Calculated properties

v2-sregTM predicts that CoAgAl2 (I-4m2) has a near-Fermi-level density of states (DOS, window half-width ≈ 0.2 eV) of 0.386 states/eV per atom and an average Fermi velocity of 4.985 10⁵ m/s.
HSE06 gives neutral antisite Ni on the Mg sublattice in MgNiSi (P4/nmm) (48-atom supercell, elemental reference states) (remark: doubtful: it includes the strain energy of another functional's geometry) a ΔEf of 0.98 eV.
PBEsol gives Ni3Sn2Bi (Cmcm) a V/N of 17.4 Å3/atom.
PBEsol gives V7Cr (I4/mmm) a V/N of 12.7 Å3/atom.
PBEsol gives a (010) slab of MgSbSe2I (C2/m) (d_slab = 8.1 Å) a surface energy σ of 0.35 J m⁻².
PBEsol gives Se replacing P in UPTe (I4/mmm) (1 out of 10) a near-Fermi-level density of states (DOS, window half-width ≈ 0.4 eV) of 2.030 states/eV per atom, a spin polarization near the Fermi level of 66.81 %, a net magnetic moment of the simulation cell (spin only) of 16.11 μB and a max. atomic spin moment ms of 1.473 μB.
HSE06 gives a (100) slab of ordered Mg0.75Zn0.25O (Imm2) (d_slab = 3.5 Å) an ionization potential (IP) of 6.11 eV.
HSE06 predicts that CoAgCu2 (R3m) (remark: doubtful: it includes the strain energy of another functional's geometry) has a formation energy per atom of 0.15 eV/atom.
LDA gives the neutral P vacancy (site 2 of 3) in In6Al2N5P3 (Cm) (cell size N_atoms = 32) a near-Fermi-level density of states (DOS, window half-width ≈ 0.4 eV) of 0.115 states/eV per atom.
GW (G₀W₀@PBEsol) gives the neutral O vacancy (site 2 of 3) in Ca3ZnO4 (Pmn21) (cell size N_atoms = 32) a theoretical largest eigenvalue gap in the neighborhood of the Fermi level of 2.509 eV and a theoretical E_gap (HOMO-LUMO) of 2.509 eV.
DD-r2SCANH gives the neutral Zr vacancy in ordered Hf0.25Zr0.5Ti0.25O2 (C2/m) (cell size N_atoms = 36) (remark: doubtful) a theoretical largest eigenvalue gap in the neighborhood of the Fermi level of 2.833 eV.
PBEsol+SOC gives Zn replacing B in LiBaBO3 (P21/c) (1 out of 8) a net magnetic moment of the simulation cell (spin only) of 0.998 μB, a max. atomic spin moment ms of 0.270 μB and a maximum magnitude of the site-projected orbital moment of 0.008 μB.
WC gives a film with its surfaces parallel to the (010) planes of YPtAg (thickness ≈ 14 Å, indices referred to the ordered cell, Lu substituted for the outermost Y) an electron work function of 2.54 eV.
HSE06 predicts that LuScTa2O8 (P2) has a theoretical largest eigenvalue gap in the neighborhood of the Fermi level of 5.782 eV and a theoretical E_gap (HOMO-LUMO) of 5.782 eV.
r2SCAN predicts that a (010) slab of Ti2ZnGe3 (Amm2) (d_slab = 3.7 Å) has a mean nearest-neighbor separation of 2.537 Å, a film thickness t from the outermost nuclear positions of 4.827 Å and a closest atom–atom distance of 2.503 Å.
HSE06 gives the neutral Al vacancy (next to 8 Al, 1 Ca and 5 Ni) in CaNi5Al7 (Imm2) (26-atom supercell, elemental reference states) (remark: doubtful: it includes the strain energy of another functional's geometry) a ΔEf of 2.34 eV.
PBEsol gives a film with its surfaces parallel to the (10-10) planes of Ti3Pd3Ge2Si (thickness ≈ 11 Å, indices referred to the ordered cell, Ta substituted for the outermost Ge) an electron work function of 3.95 eV.
PBEsol gives neutral antisite Fe on the vanadium sublattice in iron vanadate (I-4m2) (cell size N_atoms = 24) an average outward relaxation of the first-neighbor shell around the defect of 0.002 Å and a largest host-atom relaxation distance of 0.068 Å.
PET-OMAD-S (machine-learned potential) predicts that ordered Ba1.5Sr1.5Mg (Immm) (remark: without LO-TO splitting) has a top zone-centre optical mode of 160 1/cm.
PBEsol+DMFT gives CuAl2O4 (Fd-3m) a maximum dynamically screened moment of a d shell in the paramagnetic state of 0.946 μB and a largest instantaneous d-shell magnetic moment of 0.975 μB.
PBEsol gives SrCaRhGa (R3m) a V/N of 29.7 Å3/atom.
PBEsol predicts that LaAuIn5 (P4/mmm) has a near-Fermi-level density of states (DOS, window half-width ≈ 0.4 eV) of 0.441 states/eV per atom.
TM gives a (111) slab of Cs2PoI6 (Fm-3m) (d_slab = 20.3 Å) a surface energy σ of 0.09 J m⁻².
r2SCAN predicts that NaLi2Sc6Nb3N12 (Fmm2) has a formation energy per atom of -1.62 eV/atom.
SOGGA predicts that Zn substituting for As in Cu3AsS4 (I-42m) (1 in 5) has a near-Fermi-level density of states (DOS, window half-width ≈ 0.4 eV) of 0.402 states/eV per atom.
GAM gives the (311) surface of TaW (Fd-3m) (7.7 Å film) (remark: doubtful: it includes the strain energy of another functional's geometry) a surface energy σ of 4.21 J m⁻².
LDA predicts that Pb substituting for Al in Rh2PtAl (I-4m2) (1 in 8) has a near-Fermi-level density of states (DOS, window half-width ≈ 0.4 eV) of 1.023 states/eV per atom.
HSEsol predicts that a (110) slab of RuPdGa2 (Fm-3m) (d_slab = 8.5 Å) has an electron work function of 4.88 eV.
LDA gives Ni replacing Ga (site 1 of 3) in monoclinic gallium telluride (C2/m) (1 out of 18) (remark: doubtful: the moment doesn't fit the electron count, so bands are partly filled on this k-mesh) a net magnetic moment of the simulation cell (spin only) of 0.740 μB and a max. atomic spin moment ms of 0.420 μB.
PBEsol+DMFT gives a (110) slab of Ir4Co (I4/m) (d_slab = 12.6 Å) a maximum dynamically screened moment of a d shell in the paramagnetic state of 0.622 μB, a largest instantaneous d-shell magnetic moment of 1.598 μB and a quasiparticle mass renormalisation of 1.312.
N12 predicts that a (100) slab of Cs2SnCl4Br2 (I4/mmm) (d_slab = 15.0 Å) has a conduction band minimum below the vacuum level of 4.38 eV.
r2SCAN gives a film with its surfaces parallel to the (100) planes of FeIr2Pt (thickness ≈ 8 Å) an electron work function of 5.17 eV.